[r2SCAN+rVV10] Nb3ReSe8 (Cm, no. 8): electron affinity (EA) of a single layer = 5.39 eV, M_tot (monolayer) = 0.00 μB per formula unit, layer thickness between outermost atomic planes = 3.37 Å, relaxation strain of the exfoliated layer = 0.0 %, center-to-center distance between adjacent layers in the bulk = 6.49 Å, minimum interlayer atom–atom distance = 3.67 Å
[r2SCAN with HSE06 band edges] Ba2MgSi2O7 (P-421m), Li on Mg's site (remark: further charges may be stable): emission linewidth at 300 K for electron capture by the 0 charge state = 0.76 eV